{"formula": "tetragonal Sn3NiLa", "sg": "I4mm", "xc": "r2SCAN+rVV10", "formation energy [eV/atom]": -0.6}
{"formula": "tetragonal ZnLaSbO", "sg": "P4/nmm", "case": "(101) surface plane", "xc": "DFT-r2SCAN", "surface energy [J/m2]": 0.7}
{"formula": "triclinic (NH4)2Ni(H2P2O7)2·2H2O", "sg": "P-1", "xc": "r2SCAN+U+rVV10", "remark": "the magnetic order is undecided", "largest atomic moment [μB]": 1.74, "magnetisation [T]": 0.066, "lead of parallel spins over the best other order [meV per magnetic atom]": 0.0}
{"formula": "monoclinic Au2SiS3", "sg": "P2_1/c", "xc": "DFT-r2SCAN", "magnetic moment [μB/atom]": 0.0}
{"formula": "tetragonal AgBaSeF", "sg": "P4/nmm", "xc": "DFT-HSE06", "calculated least direct gap [eV]": 2.27}
{"formula": "rhombohedral Fe6LiGe5", "sg": "R-3m", "case": "(10-14) surface plane", "xc": "DFT-r2SCAN", "surface energy [J/m2]": 1.4}
{"formula": "cubic Ga2In6PtO8", "sg": "Fm-3m", "xc": "DFT-r2SCAN", "volume [Å³/atom]": 15}
{"formula": "rhombohedral Ni7Te6O18Cl2", "sg": "R-3", "xc": "r2SCAN+U", "largest atomic moment [μB]": 1.70, "magnetisation [T]": 0.00, "lead of parallel spins over the best other order [meV per magnetic atom]": -2}
{"formula": "orthorhombic Ti3Sc2Si4", "sg": "Pnma", "case": "(010) surface plane", "xc": "DFT-r2SCAN", "surface energy [J/m2]": 1.7}
{"formula": "monoclinic Rb2Te5", "sg": "C2/m", "case": "(110) surface plane", "xc": "r2SCAN+rVV10", "ionization potential [eV]": 3.8}
{"formula": "1212-type Cu2CaSr2TlO7", "case": "(111) surface plane", "xc": "DFT-r2SCAN", "surface energy [J/m2]": 1.1}
{"formula": "rhombohedral Bi2Ag3K3", "sg": "R-3m", "xc": "DFT-HSE06", "calculated least direct gap [eV]": 1.49}
{"formula": "V3N2", "sg": "Pmn21", "xc": "DFT-r2SCAN", "shear modulus [GPa]": 169, "Young's modulus [GPa]": 405}
{"formula": "monoclinic Ge3Se4", "sg": "C2/m", "xc": "optB86b-vdW", "magnetic moment [μB/atom]": 0.0}
{"formula": "orthorhombic FeZr3", "sg": "Cmcm", "xc": "DFT-PBEsol", "magnetic moment [μB/atom]": 0.0}
{"formula": "cubic Cu3Gd3Sb4", "sg": "I-43d", "xc": "DFT-r2SCAN", "formation energy [eV/atom]": -0.8}
{"formula": "tetragonal GaOF", "sg": "P4_12_12", "xc": "DFT-r2SCAN", "magnetic moment [μB/atom]": 0.0}
{"formula": "chalcopyrite CdSnP2", "sg": "I-42d", "case": "carriers: electrons", "xc": "PBEsol, with HSE06's band energies", "electron mobility from full matrix elements, along the best axis [cm²/(V s)]": 6500, "electron mobility in the basal plane, where the crystal is tetragonal, trigonal or hexagonal [cm²/(V s)]": 5600, "electron mobility along c, where the crystal is tetragonal, trigonal or hexagonal [cm²/(V s)]": 6500, "weighted electron mobility, the mobility times the density-of-states mass to the power 3/2 [cm²/(V s)]": 150, "momentum relaxation time of electrons [fs]": 310, "size of the Seebeck coefficient with 10¹⁸ electrons per cm³, by that model [μV/K]": 150}
{"formula": "orthorhombic PdMg2La", "sg": "Cmcm", "xc": "DFT-r2SCAN", "bulk modulus [GPa]": 56}
{"formula": "triclinic CrBi14O24", "sg": "P1", "xc": "DFT-r2SCAN", "remark": "not an altermagnet", "spin polarisation of a current along its best direction [%]": 0.00, "largest altermagnetic splitting [eV]": 0.00, "mean altermagnetic splitting [eV]": 0.000}
{"formula": "orthorhombic IrCoO4", "sg": "Cmmm", "xc": "DFT-r2SCAN", "magnetic moment [μB/atom]": 0.0}
{"formula": "Sc4SiN3", "sg": "P63/mmc", "case": "(10-10) surface", "xc": "DFT-r2SCAN", "work function [eV]": 2.8}
{"formula": "Rh2Cd5", "sg": "Pbam", "xc": "DFT-r2SCAN", "volume [Å³/atom]": 19}
{"formula": "orthorhombic FeTaSi", "sg": "Pnma", "xc": "DFT-r2SCAN", "bulk modulus [GPa]": 196}
{"formula": "hexagonal PdMg5", "sg": "P-62m", "xc": "derived from r2SCAN and from the RPA on formation and cohesion (on r2SCAN's orbitals)", "disagreement between the RPA's formation energy and the functional's [eV per atom]": 0.006}
{"formula": "monoclinic GaSe2", "sg": "P2_1/c", "xc": "DD-RSH-CAM with spin-orbit coupling", "calculated band gap [eV]": 2.1}
{"formula": "tetragonal PdSbO4", "sg": "I4_1md", "case": "(110) surface plane", "xc": "r2SCAN+rVV10", "surface energy [J/m2]": 1.4}
{"formula": "tetragonal Bi2Sr2Ba2O", "sg": "I4/mmm", "xc": "r2SCAN+rVV10", "density [g/cm³]": 6.22, "energy above competing phases [meV/atom]": -49, "cohesive energy [eV/atom]": 4.11}
{"formula": "orthorhombic Cu2BaTe2", "sg": "Pnma", "xc": "DFT-HSE06", "calculated band gap [eV]": 1.2}
{"formula": "triclinic V4O7 (tetravanadium heptoxide)", "sg": "P-1", "case": "double counting: fixed, bands: r2scan, kelvin: 600", "xc": "r2SCAN+DMFT at 600 K with a fixed double counting", "magnetic ions' share of the states at the poorer edge of the gap by DMFT, taken as 0 if there is no gap or a wide band sets it [%]": 0.00}
{"formula": "orthorhombic MgB4 (magnesium tetraboride)", "sg": "Pnma", "case": "(210) surface plane", "xc": "r2SCAN+rVV10", "surface energy [J/m2]": 2.0}
{"formula": "orthorhombic AlMn5", "sg": "Cmmm", "case": "(100) surface plane", "xc": "DFT-r2SCAN", "work function [eV]": 4.3}